Calculated properties

1. heavily chlorine-doped β-Ga₂O₃ (C2/m) with dopants occupying 2.78% of the oxygen sites (1.6×10²¹ atoms/cm³), periodically repeated neutral dopants, site with 3 Ga neighbors (1 tetrahedrally coordinated), r2SCAN lattice constants of the pristine host, site symmetry m, no SOC: HSE06 on r2SCAN geometries (remark: not checked against measurements) Fermi level above the conduction band edge (undoped host with as many electrons in rigid bands) 1.371 eV, density of states at the Fermi level (undoped host with as many electrons in rigid bands) 2.2e+21 per eV per cm³